Relaxed structures from a DFT study of B on Si's site next to Cl on C's site in SiC (P63mc)

They can include metastable forms and reference structures, such as a clean host or a free molecule. Learned potentials proposed many of the starting structures, and made any amorphous part.

A periodic cell (BC199ClSi199, charge +1, net moment 1 μB), relaxed in DD-r2SCAN (15.1% exact exchange):
400
Lattice="15.3472 0 0 -7.6736 13.291 0 0 0 20.0951" pbc="T T T"
Si 9.208 0 0
Si 12.278 0.001 0
Si -1.535 2.658 -0.001
Si 7.673 2.658 -0.001
Si 10.743 2.658 0
Si -3.069 5.315 -0.001
Si 0 5.316 0
Si 3.069 5.317 0
Si 6.138 5.316 -0.001
Si 9.208 5.315 -0.002
Si 1.535 7.975 0
Si 4.604 7.975 -0.001
Si 3.069 10.634 0
C -0.002 0.001 1.882
C 3.069 0 1.88
C 6.139 0.001 1.881
C 9.207 0 1.886
C 12.278 0 1.886
C -1.535 2.657 1.885
C 1.533 2.658 1.883
C 4.604 2.658 1.882
C 7.673 2.657 1.885
C 10.742 2.657 1.885
C -3.07 5.314 1.884
C 0 5.314 1.885
C 3.069 5.315 1.886
C 6.138 5.315 1.884
C 9.208 5.314 1.883
C -1.535 7.972 1.881
C 1.535 7.974 1.884
C 4.604 7.975 1.884
C 7.672 7.972 1.88
C 10.742 7.971 1.879
C -3.069 10.631 1.879
C 0.001 10.634 1.882
C 3.069 10.634 1.885
C 6.137 10.634 1.883
C 9.206 10.631 1.879
Si 0 1.772 2.512
Si 3.069 1.776 2.502
Si 6.138 1.772 2.511
Si 9.208 1.772 2.513
Si 12.277 1.772 2.513
Si -1.535 4.429 2.512
Si 1.534 4.429 2.512
Si 4.603 4.429 2.512
Si 7.673 4.429 2.511
Si 10.743 4.429 2.511
Si -3.069 7.086 2.507
Si 0.001 7.086 2.509
Si 3.069 7.088 2.51
Si 6.137 7.086 2.509
Si 9.207 7.085 2.506
Si -4.604 9.742 2.495
Si -1.53 9.743 2.499
Si 1.535 9.747 2.51
Si 4.602 9.746 2.51
Si 7.668 9.743 2.498
Si -6.142 12.406 2.498
Si -3.067 12.406 2.498
Si -0.001 12.406 2.513
Si 3.069 12.405 2.513
Si 6.139 12.406 2.512
C 0.002 1.77 4.407
C 3.069 1.779 4.395
C 6.136 1.772 4.405
C 9.207 1.771 4.404
C 12.278 1.771 4.404
C -1.534 4.428 4.403
C 1.535 4.427 4.406
C 4.602 4.427 4.405
C 7.672 4.428 4.403
C 10.743 4.428 4.403
C -3.069 7.085 4.4
C 0.002 7.085 4.4
C 3.07 7.087 4.401
C 6.136 7.084 4.401
C 9.206 7.085 4.399
C -4.605 9.741 4.391
C -1.526 9.738 4.391
C 1.535 9.746 4.401
C 4.602 9.746 4.402
C 7.662 9.738 4.391
C -6.141 12.403 4.394
C -3.069 12.403 4.393
C -0.005 12.406 4.408
C 3.069 12.405 4.406
C 6.143 12.406 4.41
Si 0.003 0.004 5.03
Si 3.069 0.014 4.979
Si 6.134 0.005 5.028
Si 9.206 0.001 5.027
Si 12.277 0.001 5.026
Si -1.536 2.657 5.025
Si 1.534 2.658 5.029
Si 4.604 2.657 5.028
Si 7.673 2.657 5.024
Si 10.742 2.656 5.024
Si 0.001 5.313 5.023
Si 3.069 5.316 5.023
Si 6.137 5.312 5.022
Si 9.207 5.311 5.02
Si 12.278 5.312 5.022
Si -1.531 7.966 5.017
Si 1.536 7.972 5.019
Si 4.602 7.973 5.021
Si 7.668 7.965 5.015
Si 10.741 7.965 5.012
Si -3.054 10.62 4.975
Si 0.004 10.632 5.02
Si 3.068 10.633 5.022
Si 6.133 10.632 5.018
Si 9.191 10.62 4.972
C 0.016 0.003 6.932
C 3.068 0.002 6.879
C 6.12 0.006 6.925
C 9.203 0 6.913
C 12.281 0 6.912
C -1.532 2.656 6.91
C 1.541 2.651 6.918
C 4.595 2.65 6.918
C 7.669 2.656 6.909
C 10.742 2.656 6.908
C -3.068 5.313 6.908
C 0.003 5.312 6.908
C 3.069 5.318 6.908
C 6.134 5.311 6.907
C 9.206 5.312 6.907
C -1.532 7.97 6.903
C 1.537 7.973 6.902
C 4.603 7.973 6.906
C 7.668 7.969 6.904
C 10.739 7.967 6.903
C -3.058 10.618 6.883
C -0.003 10.631 6.905
C 3.068 10.632 6.907
C 6.138 10.63 6.907
C 9.191 10.617 6.88
Si -4.607 11.509 7.224
Si 7.666 0.887 7.543
Si 10.741 0.885 7.539
Si 13.816 0.888 7.543
Si 0.003 3.541 7.539
Si 6.134 3.539 7.538
Si 9.206 3.538 7.537
Si 12.278 3.54 7.538
Si 3.069 3.552 7.544
Si -1.53 6.194 7.54
Si 1.535 6.202 7.537
Si 4.602 6.202 7.537
Si 7.669 6.191 7.532
Si 10.742 6.19 7.535
Si -3.068 8.837 7.524
Si 9.202 8.838 7.518
Si 0.006 8.855 7.533
Si 3.068 8.86 7.536
Si 6.133 8.856 7.533
Si -1.526 11.526 7.531
Si 1.534 11.518 7.541
Si 4.599 11.52 7.534
Si 7.661 11.521 7.527
Si 1.559 0.889 7.576
Si 4.579 0.887 7.575
C 7.643 0.884 9.431
C 10.741 0.884 9.428
C 13.84 0.882 9.431
C 0.005 3.536 9.428
C 6.132 3.535 9.428
C 9.205 3.537 9.427
C 12.279 3.538 9.427
C 3.069 3.563 9.433
C -1.524 6.184 9.429
C 1.536 6.203 9.428
C 4.605 6.205 9.428
C 7.667 6.184 9.424
C 10.74 6.193 9.426
C -3.071 8.799 9.404
C 9.192 8.828 9.42
C 0.017 8.851 9.417
C 3.072 8.862 9.427
C 6.135 8.859 9.427
Cl -4.606 11.525 9.422
C -1.507 11.545 9.41
C 1.542 11.518 9.429
C 4.597 11.523 9.424
C 7.654 11.519 9.425
C 1.651 0.872 9.493
C 4.479 0.869 9.492
Si 10.742 2.655 10.05
Si 1.542 7.972 10.05
Si 0.045 0.019 10.068
Si 6.088 0.014 10.065
Si 12.284 0.004 10.051
Si -1.531 2.658 10.051
Si 1.543 2.677 10.061
Si 4.592 2.674 10.062
Si 7.669 2.654 10.052
Si -3.064 5.309 10.05
Si 0.008 5.309 10.052
Si 3.069 5.327 10.054
Si 6.129 5.307 10.051
Si 9.207 5.304 10.051
Si 7.643 7.935 10.053
Si -1.504 7.956 10.065
Si 4.597 7.973 10.052
Si 10.745 7.951 10.057
Si 8.955 10.477 10.144
Si 0.017 10.618 10.065
Si 3.066 10.634 10.051
Si 6.099 10.629 10.054
Si 1.522 13.289 10.051
B 3.065 0.457 10.216
Si -2.586 10.342 10.251
C 3.066 0.057 11.81
C -0.004 0.008 11.935
C 6.139 0.005 11.935
C 9.207 0.005 11.932
C 12.278 0.002 11.932
C -1.535 2.661 11.933
C 1.533 2.676 11.941
C 4.606 2.676 11.941
C 7.672 2.661 11.933
C 10.742 2.659 11.932
C 0.003 5.317 11.935
C 3.07 5.324 11.937
C 6.139 5.32 11.934
C 9.207 5.316 11.932
C 12.276 5.314 11.932
C -4.604 7.973 11.932
C -1.531 7.954 11.948
C 1.535 7.978 11.935
C 4.604 7.977 11.935
C 7.67 7.973 11.934
C 0.02 10.643 11.947
C 3.073 10.635 11.933
C 6.135 10.634 11.934
C 9.199 10.632 11.94
C -3.083 10.644 11.98
Si -6.126 12.446 12.523
Si -3.088 12.442 12.527
Si -0.001 1.785 12.565
Si 3.069 1.799 12.562
Si 6.138 1.781 12.564
Si 9.208 1.774 12.562
Si 12.277 1.775 12.563
Si -1.533 4.433 12.564
Si 1.535 4.441 12.569
Si 4.604 4.442 12.569
Si 7.672 4.431 12.564
Si 10.743 4.428 12.563
Si -3.063 7.079 12.569
Si 0.005 7.083 12.571
Si 3.068 7.093 12.567
Si 6.133 7.086 12.567
Si 9.207 7.083 12.565
Si -4.604 9.737 12.568
Si -1.51 9.737 12.562
Si 4.598 9.747 12.567
Si 7.648 9.737 12.587
Si 1.543 9.75 12.571
Si 0.004 12.409 12.567
Si 3.067 12.408 12.561
Si 6.135 12.41 12.564
C 3.069 1.775 14.447
C -4.607 9.746 14.447
C -6.128 12.412 14.421
C -3.08 12.416 14.426
C 6.14 12.407 14.45
C 0 1.777 14.45
C 6.138 1.777 14.45
C 9.208 1.774 14.451
C 12.278 1.774 14.451
C -1.534 4.433 14.452
C 1.536 4.435 14.456
C 4.604 4.436 14.456
C 7.673 4.433 14.452
C 10.743 4.431 14.451
C -3.07 7.09 14.455
C 0.004 7.089 14.457
C 3.071 7.092 14.455
C 6.139 7.091 14.454
C 9.207 7.09 14.451
C -1.527 9.745 14.456
C 1.538 9.748 14.457
C 4.605 9.749 14.454
C 7.672 9.749 14.458
C -0.002 12.408 14.453
C 3.069 12.407 14.45
Si 0.004 0.003 15.062
Si 3.071 0.005 15.067
Si 6.134 0.004 15.065
Si 9.207 0.002 15.073
Si 12.277 0.003 15.072
Si -1.536 2.661 15.073
Si 1.534 2.663 15.073
Si 4.605 2.663 15.072
Si 7.674 2.66 15.073
Si 10.742 2.659 15.073
Si -3.069 5.317 15.075
Si 0.001 5.319 15.077
Si 3.07 5.321 15.078
Si 6.139 5.318 15.076
Si 9.208 5.316 15.074
Si -4.604 7.974 15.075
Si -1.532 7.976 15.076
Si 1.536 7.977 15.078
Si 4.603 7.977 15.077
Si 7.673 7.972 15.077
Si -6.135 10.641 15.065
Si -3.066 10.639 15.058
Si 0.002 10.635 15.075
Si 3.069 10.636 15.076
Si 6.135 10.638 15.077
C 0.003 0.001 16.948
C -6.139 10.638 16.948
C -3.07 10.637 16.946
C 3.069 0.002 16.95
C 6.136 0.001 16.95
C 9.208 0.001 16.956
C 12.278 0.001 16.955
C -1.535 2.659 16.956
C 1.535 2.66 16.955
C 4.603 2.66 16.955
C 7.673 2.66 16.956
C 10.743 2.659 16.956
C -3.07 5.317 16.957
C 0 5.317 16.959
C 3.069 5.319 16.959
C 6.139 5.318 16.958
C 9.208 5.317 16.956
C -4.605 7.976 16.955
C -1.534 7.975 16.958
C 1.535 7.976 16.96
C 4.604 7.976 16.958
C 7.673 7.976 16.957
C 0.001 10.635 16.958
C 3.07 10.635 16.958
C 6.139 10.635 16.957
Si 1.535 0.888 17.58
Si 4.604 0.888 17.58
Si 7.673 0.887 17.581
Si 10.743 0.887 17.585
Si 13.813 0.887 17.581
Si 0 3.546 17.585
Si 3.069 3.546 17.585
Si 6.139 3.545 17.584
Si 9.208 3.544 17.585
Si 12.278 3.544 17.585
Si -1.535 6.203 17.586
Si 1.534 6.204 17.587
Si 4.604 6.204 17.587
Si 7.674 6.202 17.585
Si 10.743 6.203 17.584
Si -3.069 8.864 17.579
Si 0 8.862 17.585
Si 3.069 8.863 17.587
Si 6.138 8.862 17.585
Si 9.209 8.863 17.58
Si -4.603 11.522 17.577
Si -1.535 11.521 17.579
Si 1.535 11.521 17.585
Si 4.603 11.521 17.585
Si 7.674 11.522 17.58
C 1.534 0.887 19.471
C 4.604 0.887 19.471
C 7.673 0.886 19.472
C 10.743 0.886 19.475
C 13.813 0.886 19.472
C -0.001 3.544 19.474
C 3.069 3.545 19.474
C 6.139 3.544 19.474
C 9.208 3.544 19.475
C 12.278 3.544 19.475
C -1.535 6.202 19.475
C 1.534 6.203 19.477
C 4.604 6.203 19.476
C 7.673 6.202 19.474
C 10.743 6.202 19.473
C -3.07 8.862 19.47
C 0 8.862 19.475
C 3.069 8.862 19.476
C 6.139 8.862 19.474
C 9.208 8.862 19.47
C -4.604 11.52 19.469
C -1.535 11.52 19.471
C 1.535 11.52 19.475
C 4.604 11.52 19.475
C 7.673 11.52 19.471
Si -0.001 0.001 20.09
Si 3.069 0.001 20.088
Si 6.139 0.001 20.09
Si 1.534 2.659 20.092
Si 4.604 2.659 20.092
Si -4.604 7.974 20.088
Si -1.535 7.974 20.091
Si 7.673 7.974 20.09
Si -6.14 10.633 20.087
Si -3.069 10.633 20.087
Si 0 10.634 20.092
Si 6.138 10.635 20.092

A periodic cell (BC199ClSi199), relaxed in DD-r2SCAN (15.1% exact exchange):
400
Lattice="15.3472 0 0 -7.6736 13.291 0 0 0 20.0951" pbc="T T T"
Si 9.208 0 0
Si 12.278 0.001 0
Si -1.535 2.658 0
Si 7.673 2.658 -0.001
Si 10.743 2.658 0
Si -3.069 5.316 -0.001
Si -0.001 5.316 0
Si 3.069 5.316 0
Si 6.138 5.316 -0.001
Si 9.208 5.315 -0.002
Si 1.534 7.975 -0.001
Si 4.604 7.976 -0.001
Si 3.069 10.634 0
C -0.002 0.001 1.882
C 3.068 0 1.88
C 6.139 0.001 1.881
C 9.207 0 1.886
C 12.278 0 1.887
C -1.535 2.657 1.886
C 1.533 2.658 1.883
C 4.604 2.658 1.882
C 7.673 2.657 1.884
C 10.742 2.657 1.886
C 0 5.315 1.885
C 3.069 5.315 1.885
C 6.138 5.315 1.884
C 9.208 5.314 1.883
C 12.277 5.315 1.884
C -1.535 7.972 1.88
C 1.534 7.975 1.884
C 4.604 7.975 1.884
C 7.672 7.972 1.879
C 10.742 7.972 1.878
C -3.069 10.632 1.878
C 0 10.634 1.882
C 3.069 10.634 1.885
C 6.137 10.635 1.883
C 9.206 10.632 1.879
Si 0 1.772 2.513
Si 3.069 1.776 2.504
Si 6.138 1.772 2.511
Si 9.207 1.771 2.514
Si 12.277 1.772 2.514
Si -1.535 4.43 2.513
Si 1.534 4.43 2.514
Si 4.603 4.429 2.513
Si 7.673 4.429 2.512
Si 10.743 4.429 2.513
Si -3.069 7.086 2.508
Si 0 7.087 2.51
Si 3.069 7.088 2.51
Si 6.137 7.086 2.509
Si 9.207 7.086 2.506
Si -4.604 9.743 2.497
Si -1.531 9.743 2.502
Si 1.534 9.747 2.511
Si 4.602 9.747 2.511
Si 7.668 9.743 2.5
Si -6.142 12.406 2.5
Si -3.068 12.405 2.5
Si -0.002 12.406 2.514
Si 3.068 12.405 2.515
Si 6.139 12.406 2.514
C 0.001 1.771 4.408
C 3.068 1.778 4.396
C 6.135 1.773 4.403
C 9.206 1.771 4.405
C 12.277 1.772 4.405
C -1.535 4.429 4.404
C 1.534 4.427 4.406
C 4.602 4.427 4.405
C 7.672 4.428 4.402
C 10.743 4.429 4.404
C -3.07 7.086 4.399
C 0.001 7.085 4.399
C 3.07 7.086 4.398
C 6.135 7.085 4.4
C 9.204 7.085 4.397
C -4.606 9.742 4.39
C -1.528 9.739 4.391
C 1.534 9.746 4.4
C 4.601 9.746 4.402
C 7.662 9.739 4.391
C -6.142 12.403 4.395
C -3.07 12.403 4.393
C -0.006 12.406 4.408
C 3.068 12.406 4.406
C 6.142 12.406 4.41
Si 0.003 0.004 5.032
Si 3.069 0.013 4.985
Si 6.134 0.006 5.029
Si 9.205 0 5.031
Si 12.276 0.001 5.028
Si -1.536 2.658 5.027
Si 1.534 2.658 5.031
Si 4.604 2.657 5.03
Si 7.672 2.657 5.026
Si 10.741 2.657 5.026
Si -3.069 5.314 5.026
Si 0 5.315 5.027
Si 3.069 5.316 5.025
Si 6.136 5.312 5.023
Si 9.207 5.312 5.022
Si -1.532 7.967 5.022
Si 1.537 7.972 5.019
Si 4.601 7.973 5.022
Si 7.668 7.966 5.016
Si 10.74 7.965 5.013
Si -3.056 10.621 4.983
Si 0.002 10.632 5.025
Si 3.065 10.633 5.026
Si 6.132 10.632 5.02
Si 9.192 10.62 4.977
C 0.014 0.004 6.931
C 3.066 0.001 6.881
C 6.119 0.008 6.919
C 12.279 0.001 6.913
C -1.533 2.657 6.91
C 1.54 2.652 6.919
C 4.595 2.651 6.918
C 7.669 2.656 6.909
C 10.742 2.656 6.91
C -3.068 5.315 6.91
C 0.002 5.314 6.909
C 3.069 5.318 6.907
C 6.134 5.311 6.907
C 9.205 5.312 6.907
C -1.533 7.972 6.902
C 1.539 7.971 6.896
C 4.603 7.973 6.906
C 7.667 7.969 6.903
C 10.737 7.967 6.897
C -3.062 10.62 6.883
C -0.006 10.63 6.905
C 3.065 10.632 6.908
C 6.137 10.631 6.907
C 9.19 10.618 6.881
C 1.527 13.289 6.914
Si -4.608 11.509 7.248
Si 7.664 0.885 7.546
Si 10.738 0.885 7.542
Si 13.814 0.889 7.545
Si 0.002 3.544 7.542
Si 6.134 3.538 7.54
Si 9.205 3.539 7.539
Si 12.277 3.543 7.541
Si 3.069 3.552 7.545
Si 1.535 6.204 7.539
Si 4.602 6.202 7.539
Si 7.669 6.192 7.534
Si 10.742 6.193 7.538
Si -3.072 8.839 7.533
Si 9.203 8.838 7.521
Si 0.009 8.854 7.536
Si 3.067 8.859 7.538
Si 6.133 8.856 7.535
Si -1.53 11.529 7.54
Si 4.595 11.519 7.537
Si 7.66 11.522 7.529
Si 1.558 0.889 7.579
Si 4.579 0.886 7.578
Si -1.531 6.201 7.552
Si 1.528 11.515 7.553
C 7.642 0.886 9.431
C 10.738 0.884 9.43
C 13.837 0.884 9.431
C 0.004 3.539 9.429
C 6.131 3.536 9.428
C 9.204 3.538 9.427
C 12.278 3.54 9.428
C 3.069 3.563 9.433
C -1.522 6.197 9.436
C 1.539 6.2 9.428
C 4.606 6.205 9.428
C 7.667 6.185 9.425
C 10.738 6.193 9.426
C -3.088 8.795 9.395
C 0.039 8.838 9.405
C 9.189 8.829 9.42
C 3.076 8.861 9.427
C 6.135 8.859 9.427
Cl -4.61 11.526 9.426
C 1.531 11.51 9.436
C 4.594 11.522 9.426
C 7.65 11.521 9.425
C -1.513 11.563 9.4
C 1.646 0.875 9.492
C 4.476 0.872 9.493
Si 10.741 2.655 10.05
Si 1.544 7.97 10.048
Si 0.044 0.019 10.066
Si 6.084 0.007 10.062
Si 12.281 0.003 10.05
Si -1.532 2.66 10.051
Si 1.542 2.678 10.062
Si 4.591 2.671 10.062
Si 7.668 2.652 10.052
Si -3.058 5.318 10.05
Si 0.002 5.317 10.052
Si 3.068 5.326 10.054
Si 6.13 5.307 10.051
Si 9.209 5.306 10.051
Si 7.645 7.94 10.054
Si -1.505 8.007 10.088
Si 4.598 7.974 10.052
Si 10.75 7.957 10.054
Si 8.96 10.483 10.14
Si -0.028 10.592 10.088
Si 3.057 10.635 10.051
Si 6.099 10.63 10.054
Si 1.517 13.279 10.05
B 3.063 0.458 10.214
Si -2.483 10.284 10.301
C 3.064 0.063 11.809
C -0.004 0.008 11.935
C 6.138 0.004 11.936
C 9.207 0.008 11.933
C 12.278 0.002 11.932
C -1.535 2.662 11.934
C 1.533 2.677 11.941
C 4.607 2.677 11.942
C 7.672 2.661 11.934
C 10.742 2.659 11.933
C 0.007 5.312 11.936
C 3.072 5.323 11.938
C 6.14 5.319 11.934
C 9.207 5.316 11.933
C 12.274 5.311 11.933
C -4.602 7.975 11.932
C 1.537 7.977 11.937
C 4.606 7.976 11.936
C 7.671 7.972 11.935
C 3.079 10.634 11.935
C 6.134 10.634 11.934
C 9.193 10.632 11.939
C -1.526 7.925 11.968
C -3.106 10.659 11.989
C 0.047 10.653 11.966
Si -1.51 9.736 12.496
Si -6.121 12.443 12.519
Si -3.095 12.436 12.524
Si 0 1.785 12.562
Si 3.069 1.797 12.558
Si 6.138 1.777 12.562
Si 9.208 1.774 12.559
Si 12.277 1.775 12.561
Si -1.533 4.437 12.561
Si 1.536 4.44 12.567
Si 4.605 4.441 12.568
Si 7.673 4.431 12.563
Si 10.744 4.429 12.56
Si -3.059 7.077 12.571
Si 0.004 7.077 12.575
Si 3.068 7.093 12.565
Si 6.135 7.087 12.566
Si 9.21 7.086 12.563
Si -4.602 9.747 12.565
Si 4.599 9.748 12.565
Si 7.649 9.739 12.581
Si 1.547 9.753 12.575
Si 0.007 12.406 12.568
Si 3.064 12.406 12.559
Si 6.136 12.41 12.562
C 3.069 1.776 14.447
C -4.609 9.744 14.449
C -1.525 9.744 14.437
C -6.127 12.412 14.421
C -3.079 12.419 14.429
C 6.14 12.407 14.45
C 0 1.777 14.45
C 6.139 1.778 14.451
C 9.208 1.774 14.451
C 12.278 1.774 14.451
C -1.533 4.434 14.453
C 1.537 4.435 14.457
C 4.605 4.436 14.456
C 7.673 4.433 14.452
C 10.743 4.431 14.451
C -3.072 7.089 14.458
C 0.009 7.087 14.463
C 3.073 7.091 14.456
C 6.14 7.091 14.454
C 9.207 7.089 14.451
C 1.542 9.744 14.462
C 4.606 9.749 14.454
C 7.672 9.749 14.457
C -0.003 12.41 14.457
C 3.069 12.407 14.451
Si -3.058 10.634 15.045
Si 0.006 0.003 15.06
Si 3.073 0.004 15.064
Si 6.134 0.003 15.063
Si 9.205 0.001 15.072
Si 12.276 0.002 15.07
Si -1.535 2.662 15.071
Si 1.535 2.663 15.071
Si 4.606 2.662 15.07
Si 7.674 2.659 15.071
Si 10.742 2.659 15.071
Si -3.069 5.319 15.073
Si 0.002 5.32 15.077
Si 3.07 5.321 15.076
Si 6.14 5.318 15.075
Si 9.209 5.316 15.071
Si -4.604 7.975 15.073
Si -1.531 7.984 15.065
Si 1.538 7.976 15.079
Si 4.604 7.977 15.075
Si 7.674 7.973 15.075
Si -6.133 10.64 15.062
Si -0.004 10.629 15.065
Si 3.069 10.634 15.075
Si 6.136 10.637 15.075
C 0.003 0.001 16.947
C -6.139 10.638 16.948
C -3.069 10.636 16.942
C 3.068 0.003 16.95
C 6.136 0.002 16.952
C 9.209 0.002 16.957
C 12.278 0.001 16.955
C -1.534 2.659 16.956
C 1.535 2.66 16.955
C 4.603 2.66 16.955
C 7.674 2.659 16.956
C 10.743 2.659 16.957
C -3.069 5.316 16.958
C 0 5.316 16.96
C 3.07 5.318 16.96
C 6.139 5.318 16.958
C 9.209 5.317 16.956
C -4.605 7.976 16.956
C -1.534 7.975 16.956
C 1.537 7.975 16.963
C 4.605 7.976 16.959
C 7.674 7.976 16.957
C 0.002 10.635 16.955
C 3.071 10.635 16.959
C 6.139 10.635 16.957
Si 1.535 0.887 17.579
Si 4.604 0.887 17.579
Si 7.672 0.886 17.58
Si 10.743 0.887 17.584
Si 13.814 0.887 17.579
Si 0 3.545 17.584
Si 3.069 3.546 17.583
Si 6.139 3.545 17.583
Si 9.208 3.544 17.583
Si 12.278 3.545 17.584
Si -1.535 6.205 17.583
Si 1.534 6.204 17.587
Si 4.604 6.204 17.586
Si 7.675 6.203 17.584
Si 10.744 6.203 17.583
Si -3.067 8.864 17.575
Si -0.001 8.863 17.582
Si 3.069 8.863 17.587
Si 6.139 8.863 17.584
Si 9.209 8.864 17.579
Si -4.601 11.52 17.574
Si -1.535 11.519 17.576
Si 1.534 11.52 17.583
Si 4.603 11.521 17.585
Si 7.675 11.522 17.579
C 1.534 0.887 19.471
C 4.603 0.887 19.471
C 7.673 0.886 19.473
C 10.743 0.886 19.476
C 13.813 0.886 19.472
C -0.001 3.544 19.475
C 3.069 3.544 19.474
C 6.139 3.544 19.474
C 9.208 3.544 19.474
C 12.278 3.543 19.475
C -1.535 6.202 19.475
C 1.534 6.202 19.477
C 4.604 6.203 19.476
C 7.674 6.202 19.474
C 10.743 6.202 19.473
C -3.07 8.862 19.469
C 0 8.862 19.474
C 3.07 8.862 19.477
C 6.139 8.862 19.474
C 9.208 8.862 19.47
C -4.604 11.519 19.468
C -1.535 11.52 19.47
C 1.535 11.52 19.475
C 4.604 11.521 19.475
C 7.673 11.52 19.471
Si -0.001 0.001 20.091
Si 3.069 0.001 20.088
Si 6.139 0 20.09
Si 1.534 2.659 20.093
Si 4.604 2.659 20.092
Si -4.604 7.974 20.087
Si -1.535 7.974 20.09
Si 7.673 7.975 20.09
Si -6.139 10.634 20.087
Si -3.069 10.633 20.086
Si 0 10.634 20.091
Si 6.138 10.635 20.092
